DFT results

Task: estimate the r²SCAN result for Ca$_{4}$AgCd$_{3}$ intermetallic (space group R$\bar{3}$m).
Answer: mean Bader basin volume (Ca) 15.8 Å³, mean Bader basin volume (Ag) 37.7 Å³ and mean Bader basin volume (Cd) 38.7 Å³

Q: What does r²SCAN give for rubidium scandium chromium sulfide (Rb$_{3}$ScCr$_{2}$S$_{6}$) (space group C2/m)?
A: The mean Bader basin volume (Rb) is 25.2 Å³, the mean Bader basin volume (Sc) is 10.2 Å³, the mean Bader basin volume (Cr) is 10.3 Å³ and the mean Bader basin volume (S) is 27.3 Å³.

Q: What does r2SCAN+rVV10 give for KYCdTe3 (space group Cmcm)?
A: The mean Bader basin volume (K) is 22.8 Å³, the mean Bader basin volume (Y) is 16.6 Å³, the mean Bader basin volume (Cd) is 22.0 Å³ and the mean Bader basin volume (Te) is 47.1 Å³.

Q: What does r²SCAN give for TlRbCO$_{3}$ (space group C2/m)?
A: The mean Bader basin volume (Rb) is 27.3 Å³, the mean Bader basin volume (Tl) is 35.0 Å³, the mean Bader basin volume (C) is 3.5 Å³ and the mean Bader basin volume (O) is 16.5 Å³.

Q: What does r2SCAN+rVV10 give for PtGeSe$_{3}$ (space group C2/m)?
A: The mean Bader basin volume (Pt) is 22.9 Å³, the mean Bader basin volume (Ge) is 15.7 Å³ and the mean Bader basin volume (Se) is 28.3 Å³.

Task: estimate the r2SCAN+rVV10 result for manganese titanium sulfide (MnTi$_{5}$S$_{10}$) (space group P$\bar{3}$m1).
Answer: mean Bader basin volume (Mn) 10.4 Å³, mean Bader basin volume (Ti) 8.9 Å³ and mean Bader basin volume (S) 24.1 Å³

Q: What does r²SCAN give for zirconium palladium silicide (ZrPdSi) (space group P2$_{1}$/m)?
A: The mean Bader basin volume (Zr) is 13.9 Å³, the mean Bader basin volume (Pd) is 18.5 Å³ and the mean Bader basin volume (Si) is 16.9 Å³.

Task: estimate the r²SCAN result for Al$_{3}$CuAs$_{2}$Se$_{2}$ (space group P$\bar{4}$m2).
Answer: mean Bader basin volume (Cu) 15.3 Å³, mean Bader basin volume (Al) 7.1 Å³, mean Bader basin volume (As) 37.9 Å³ and mean Bader basin volume (Se) 32.8 Å³